Simulation summary

Within PBEsol ΔSCF on r2SCAN+rVV10 geometries, a surface Si atom (bonded to 3 N, and to F of the adsorbate; 2.4 Å below the adsorbate-free surface's top heavy atom) beside reacted NF3 (split into N2 (with N from the slab, with no bond to the surface), 2 × F (on Si) and HF (with H from the slab, with no bond to the surface)) on Si3N4 (amorphous, 4.3 NH2 + 4.3 NH per nm²) (adsorbate coverage of 0.86 per nm²) (remark: its lab check passed, but had no case like this; one small patch, and a learned potential made the glass; the surface is metastable, as it has a lower form; other products may be lower) is found to have a Si 2p3/2 core ionization energy (relative to the vacuum level of the surface with no adsorbate, calibrated using one experimental peak) of 105.60 eV and a XPS chemical shift of Si 2p3/2 from the substrate component of 0.49 eV. an intermediate complex in the ligand exchange Ga(C2H5)3 + BH3 → GaH(C2H5)2 + BH2CH2CH3 in the gas phase (singlet, both breaking and forming bonds present) was studied in r2SCAN-D4//ωB97X-D3(BJ) (remark: not checked against measurements), where its enthalpy relative to the separated reactants at 298 K equals -133.5 kJ mol⁻¹. Within r2SCAN+rVV10, the reaction Hf-O + CH3OH → Hf-OCH3 + H-O of one molecule with one Hf-O bond in amorphous-phase HfO2 (at one 2.17 Å bond picked as typical, with the attacked Hf bonded to 7 O, and the leaving O to 4 Hf at angles of 101°, 106° and 130° to the bond, before the molecule comes) (remark: a learned potential made the glass) is found to have a net Bader charge of the hafnium atom under attack of 2.66 e and an AIM charge on the departing oxygen atom of -1.31 e. An O atom (bonded to 1 In and 3 Zn; 3.49 Å from the defect) at interstitial H (charge -1; as a hydroxyl; nearest metals Zn at 2.3 Å, In at 2.4 Å, In at 2.7 Å, In at 2.8 Å and In at 3.0 Å) in amorphous mixed oxide of indium, gallium and zinc in the atomic proportions 3:1:2 was studied in HSE06 on r2SCAN geometries (remark: such values missed their lab check; a learned potential made the glass; metals trap two of the electrons, and in HSE06 such forms are almost never as stable as charge +1; includes a lasting rearrangement of the glass), where its ¹⁷O quadrupole coupling constant (C_Q) equals -2.38 MHz. Within r2SCAN ΔSCF on HSE06 geometries, an N atom (bonded to 2 Si at 1.70 to 1.72 Å and 1 Al at 1.85 Å; 1.0 Å into the amorphous Si3N4 from the interface at the metal face (0001) of Al0.25Ga0.75N) in a stack of Si3N4 on the polar faces of Al0.25Ga0.75N (remark: atoms' shifts narrowly missed their lab check; one small model of the interface; includes this model's interface dipole) is found to have a N 1s binding energy shift relative to the average inside the Al0.25Ga0.75N layer of -0.10 eV. Si–N bond cleavage by F⁻ in the silicon nitride cluster model Si(OH)3-NH2 in aqueous solution (1 further explicit water, etchant at 1 mol/L, associative path) was studied in ωB97M-V/C-PCM//B3LYP-D4 (remark: this method missed its lab check; with so few waters the separated reactants lie too high, so the etchant seems too reactive; ωB97M-V's Si-N barriers are far below those from measured etch rates), where its maximum Gibbs energy rise from the reactants or any minimum to a later transition state at 25 °C equals 31.6 kJ mol⁻¹ and its log10 of the pseudo-first-order Eyring rate constant per bond in s⁻¹ at 25 °C and 1 mol/L etchant equals 7.3. β-LuAlB4 (r2SCAN-relaxed structure, c < a < b) was studied in r2SCAN + SOC, where its Sharvin conductance per unit area through the (001) plane equals 0.492 ×10¹⁵ S/m², its Sharvin conductance per unit area through the (100) plane equals 0.266 ×10¹⁵ S/m², its Sharvin conductance per unit area through the (010) plane equals 0.221 ×10¹⁵ S/m², its Sharvin conductance per unit area through the (110) plane equals 0.265 ×10¹⁵ S/m², its Sharvin conductance per unit area through the (101) plane equals 0.459 ×10¹⁵ S/m² and its Sharvin conductance per unit area through the (011) plane equals 0.468 ×10¹⁵ S/m². conversion of the ring species cyclo[CCCH2CH2CCCH2CH]* to cyclo[CCCH2CHCCCHCH2]* with release of H* onto Ir(211) was studied in harmonic transition-state theory on optB88-vdW//rev-vdW-DF2 (remark: the same calculation in rev-vdW-DF2 missed its lab check on barriers), where its lg(k_fwd/s⁻¹) at 200 °C equals 5.0, its lg(k_fwd/s⁻¹) at 300 °C equals 6.4, its lg(k_fwd/s⁻¹) at 400 °C equals 7.4 and its log10(k_rev/s⁻¹) at 300 °C, per site at unit coverages equals 4.2. Within r2SCAN + T-matrix and Boltzmann transport, an Er_Ga center in rhombohedral Ga1 In1 O4 Zn1 in R3m (RTA, T = 300 K, defect concentration 1×10²⁰ cm⁻³, charge state 0, ordered model) (remark: this method missed its lab check; the real, disordered material conducts heat much less well) is found to have a 50% accumulation frequency of the lattice thermal conductivity of 1.4 THz and a MFP below which phonons contribute 50% of the lattice thermal conductivity of 230 nm. Within HSE06 on r2SCAN geometries, an O atom (bonded to 1 Ga and 2 Zn; 3.73 Å from the defect) at an O vacancy holding two H (charge +2; as one H on metal and a hydroxyl; the missing O was bonded to 3 In and 1 Zn; nearest metals Zn at 1.9 Å, In at 2.0 Å, In at 2.3 Å, In at 2.9 Å and Zn at 3.7 Å) in amorphous mixed oxide of indium, gallium and zinc in the atomic proportions 1:1:2 (remark: such values missed their lab check; a learned potential made the glass; the sign means little, as η is near 1) is found to have a ¹⁷O quadrupole coupling constant (C_Q) of 4.66 MHz. Within ωB97M-V/SMD//B3LYP-D4, the aqueous cleavage of the Si-C bond of SiF3-CH3 (a cluster model of a low-k organosilicate) by F⁻ (no further explicit waters, etchant at 1 mol/L, associative path) (remark: this method missed its lab check; no saddle was found, so a constrained structure stands in for it; with so few waters the separated reactants lie too high, so the etchant seems too reactive) is found to have a ΔE_elec of TS1 (Si-F formation) vs. separated reactants of -7.0 kJ mol⁻¹ and an electronic energy ΔE of the second TS (rupture of the Si–C bond) measured from the separated reactants of 152.2 kJ mol⁻¹. Within DFT (r2SCAN), boron replacing carbon at the Shockley partial of 30° character in cubic C in Fd-3m (Burgers vector 1/6⟨112⟩, line along ⟨110⟩, glide plane (111), core structure: glide set, with its core atoms paired along the line, one defect per 10.1 Å of line) is found to have a nearest-neighbor distance of B in bulk, q = -1 of 1.58 Å and a net charge on the boron atom from Löwdin population analysis, for the bulk defect with total charge -1 of -0.03 e. Within HSE06//r2SCAN+rVV10, the removal of one surface atom as GeBr(g) on Si0.5Ge0.5(100)-(2×1), with one H on each dimer atom, after replacing 4.9 H per nm² by Br (cell area 1.23 nm²) (remark: not checked against measurements; an upper bound; one random arrangement of the alloy) is found to have a removal energy at the easiest site found, with any ligands taken from the surface of 4.80 eV. Within hybrid DFT (HSE06), a K_Al center in 2H-AlN (ground-state configuration in each charge state) (remark: the spin is unsure; not checked against measurements) is found to have a defect level E(0/-1) − Ev, hydrostatic strain with ΔV/V₀ = -1.5% of 1.685 eV, a defect level E(0/-1) − Ev, hydrostatic strain with ΔV/V₀ = +1.5% of 1.670 eV, a (0/-1) charge transition level above the VBM at -2% biaxial strain in the (001) plane of 1.901 eV, a (0/-1) charge transition level above the VBM at +2% biaxial strain in the (001) plane of 1.436 eV, a (0/-1) charge transition level above the VBM at -1% strain under uniaxial stress along [100], most favorable defect orientation of 1.719 eV and a (0/-1) charge transition level above the VBM at +1% strain under uniaxial stress along [100], most favorable defect orientation of 1.637 eV. monoclinic ZrO2, space group P21/c, doped with neodymium (6.25% of cation sites) and containing 1.56% compensating oxygen vacancies (εxx = εyy = 0% referred to the polar phase's (111) plane, this phase's own lowest-energy orientation, one SQS realization, Zr30Nd2O63) was studied in r2SCAN+rVV10 (remark: not checked against measurements), where its εr^S (static, mean) equals 22.4, its clamped out-of-plane static dielectric constant, long axis tilted ~55° and 2-fold axis ~55° from the film normal, the normal lying within the obtuse angle equals 24.1, its mean high-frequency relative permittivity equals 5.04, its lowest principal clamped static permittivity ε^S equals 20.3, its intermediate principal value of the clamped static dielectric tensor equals 21.6 and its largest principal static dielectric constant at fixed strain equals 25.2. Within DFT (r2SCAN), an In atom (bonded to 5 O; 3.61 Å from the defect) at interstitial H (charge -1; as a hydroxyl; nearest metals In at 2.6 Å, In at 2.7 Å, In at 2.8 Å, In at 2.9 Å and In at 3.1 Å) in In-Ga-O in the amorphous phase (In:Ga at. ratio 3:1) (remark: not checked against measurements; a learned potential made the glass; it may ionize in a larger cell; metals trap two of the electrons, and in HSE06 such forms are almost never as stable as charge +1; without the cell's charged background, about 0.2 eV higher per unit of positive charge; with the core hole its sign may differ) is found to have an initial-state contribution to the In 1s binding energy shift from the average over In atoms in the defect-free film of 0.18 eV and a change in the atom's initial-state In 1s binding energy on introducing the defect of 0.20 eV. F atom adsorbed on the surface of a freestanding 1T-ZrS2 monolayer was studied in r2SCAN+rVV10 + SOC (remark: depends on the cell's size; the same atoms are lower as another defect; one charge is never the lowest in HSE06 (negative U); such values missed their lab check), where its (0/+) thermodynamic transition level above the valence band edge equals -0.12 eV, its (0/+) thermodynamic transition level below the conduction band edge equals 1.62 eV and its ε(+1/0) − E_vac equals -6.88 eV. Interstitial F next to interstitial H in alpha-quartz SiO2 in P3221 (charge -1, spin 1/2, about C1 symmetry, nucleus: Si with 4 O at 1.66 to 1.72 Å and 1 F at 1.70 Å, 2.18 Å from the atom with the most spin) was studied in hybrid DFT (HSE06) (remark: this charge is never the stable one; the isotropic part lacks core polarization), where its ²⁹Si HFC Axx (principal value of smallest magnitude) equals 15.9 MHz, its intermediate-magnitude principal value of the ²⁹Si hyperfine tensor equals 18.7 MHz and its silicon-29 hyperfine interaction along the principal axis of strongest coupling equals 18.7 MHz. Within hybrid DFT (HSE06), a H_i-H_i pair in hexagonal GeO2 (ground-state configuration in each charge state) (remark: the pair may not be bound; not checked against measurements) is found to have a change in charged-state formation energy at EF = VBM, q = +2, hydrostatic ΔV/V = -1.5% of -10 meV, a change in charged-state formation energy at EF = VBM, q = +2, hydrostatic ΔV/V = +1.5% of 9 meV, a change in defect formation energy at -2% biaxial strain in the (001) plane for charge state +2, with the Fermi level at the VBM of -45 meV, a change in defect formation energy at +2% biaxial strain in the (001) plane for charge state +2, with the Fermi level at the VBM of 68 meV, an E_form(ε = -1%) − E_form(ε = 0), uniaxial σ ∥ [100], q = +2, EF = EV, lowest-energy orientation of -39 meV and an E_form(ε = +1%) − E_form(ε = 0), uniaxial σ ∥ [100], q = +2, EF = EV, lowest-energy orientation of 2 meV. Within ωB97M-V//PBE0-D3(BJ), the gas-phase reaction Al(Me-amd)3 + H2O → Al(OH)(Me-amd)2 + HMe-amd (Me-amd: N,N'-dimethylacetamidinato) (remark: not checked against measurements) is found to have a reaction enthalpy ΔHr at T = 298 K of 4.6 kJ mol⁻¹, a Gibbs free energy of reaction at 298 K and 1 bar of -7 kJ mol⁻¹, a Gibbs free energy of reaction at 500 K and 1 bar of -18 kJ mol⁻¹ and a Gibbs free energy of reaction at 700 K and 1 bar of -29 kJ mol⁻¹. Within r2SCAN+rVV10, Pca2₁ Hf0.5Zr0.5O2 with 12.5% Sb on cation sites, compensated by vacancies on 3.12% of O sites (stress-free, single Hf14Zr14Sb4O62 special quasirandom structure, collective polarization reversal through the nonpolar tetragonal intermediate) is found to have a mean anion displacement between the two polarization states, relative to the cations of 0.441 Å and an effective charge of an anion over its travel of -1.87 e. wurtzite Al0.67Sc0.33N with La on 4.17% of the cation sites (stress-free, one quasi-random Al30Sc16La2N48 cell, lowest unconstrained path found for polarization reversal in 48 formula units) was studied in r2SCAN+rVV10, where its transition-state cell volume normalized per cation site equals 24.03 Å³, its lattice parameter ratio c/a of the transition-state structure equals 1.537 and its computed electronic band gap (at the transition state) equals 3.01 eV. Within r2SCAN with HSE06 band edges, a La_Ga center in monoclinic Al7 Ga1 N8 in Cm (ordered alloy, at the chemical-potential limit that minimizes the defect formation energy, μ_La = -2.21 eV and μ_Ga = -0.27 eV referenced to the elements) (remark: not converged with the cell's size; not checked against measurements) is found to have a formation energy (charge 0, Fermi level at VBM) of 3.52 eV, a formation energy (charge -1, Fermi level at VBM) of 9.30 eV and a formation energy for EF in the middle of the band gap of 3.52 eV. Within rev-vdW-DF2, the CH3C adsorbate layer on the Si termination of TiSi(210) (axis convention b < c < a) (A = 0.97 nm²) is found to have an electron work function at a surface coverage of 4.1 nm⁻² of 3.59 eV, a q_Bader per adsorbate (average, 4.1 nm⁻²) of -1.40 e, an electron work function at a surface coverage of 5.1 nm⁻² of 3.63 eV, a q_Bader per adsorbate (average, 5.1 nm⁻²) of -1.39 e, an electron work function at a surface coverage of 6.2 nm⁻² of 3.55 eV and a q_Bader per adsorbate (average, 6.2 nm⁻²) of -1.40 e. wurtzite GaN with In on 8.33% of the cation sites ((0001) film at -3% biaxial strain, one quasi-random Ga44In4N48 cell) was studied in DFT (PBEsol) (remark: not checked against measurements), where its longitudinal sound velocity v33^D equals 8.11 km/s. An Ag_Si-H_i pair in diamond cubic Si (net magnetization 1 μB (q = +1), 2 μB (q = 0)) was studied in HISS + one-dimensional multiphonon theory with HSE06 coupling (remark: the spin is unsure; from an extrapolated curve; such values missed their lab check badly, and real capture can be far faster), where its hole capture cross section by direct multiphonon emission at 300 K for the defect in charge state 0 equals 5.6e-15 cm². A Co_B center in c-BN (defect charge -1, spin moment 3 μB, concentration 1·10²⁰ cm⁻³, neglecting scattering by free electrons and holes) was studied in r2SCAN + T-matrix and Boltzmann transport (remark: this method missed its lab check on dopants that give free carriers; leaves out scattering by the defect's spin or reorientation), where its κ_lat at 300 K with the defects modeled as pure mass disorder equals 373 W/(m K). Within DFT (LDA), the polar Pca2₁ phase of ZrO2 doped with N on 3.12% of anion sites and compensated by vacancies on 1.56% of O sites ((001) film, biaxial misfit strain +2%, Zr32O61N2 computational cell, one domain, axis 1 longest, P defined relative to fluorite and pointing along axis 3) (remark: not checked against measurements) is found to have an elastic modulus C11 of 319 GPa, an elastic modulus C22 of 368 GPa, an elastic modulus C33 of 352 GPa, an elastic modulus C23 of 120 GPa, an elastic modulus C13 of 102 GPa and an elastic modulus C12 of 111 GPa. Within BEEF-vdW on rescaled rev-vdW-DF2 geometries, atomic Cl on the Si-terminated tetragonal MoSi2(112) surface (1.2 Cl atoms per nm², energetically preferred site) (remark: the same calculation in rev-vdW-DF2 missed its lab check on pure metals) is found to have an adsorption energy (Cl taken from gaseous HCl minus ½ H2, negative if exothermic) of -1.48 eV. Within scalar-relativistic CCSD(T), a two-atom system of uncharged Cl and Cr in free space (lowest state found, E(AB) − E(A) − E(B)) (remark: not checked against measurements) is found to have a pair potential V(r) at r = 1.8 Å of -1.958 eV. Within rev-vdW-DF2, adsorbed Ni(PF3)4 on Ni/Si-terminated NiSi(111) is found to have a zero-point energy change on adsorption (ΔZPE) of 0.01 eV, a net Bader charge of the adsorbate of -0.11 e, a ΔΦ (after minus before adsorption) at one adsorbate per 1.54 nm² of -0.04 eV and a highest harmonic vibrational frequency of the adsorbate of 894 cm^-1. a two-atom system of uncharged O and Cd in free space (lowest state found, E(AB) − E(A) − E(B)) was studied in scalar-relativistic Hartree-Fock (remark: not checked against measurements), where its pair potential V(r) at r = 0.2 Å equals 7270.7 eV, its pair potential V(r) at r = 0.25 Å equals 4503.5 eV, its pair potential V(r) at r = 0.3 Å equals 2941.0 eV, its pair potential V(r) at r = 0.35 Å equals 2022.3 eV, its pair potential V(r) at r = 0.4 Å equals 1450.3 eV and its pair potential V(r) at r = 0.45 Å equals 1062.9 eV.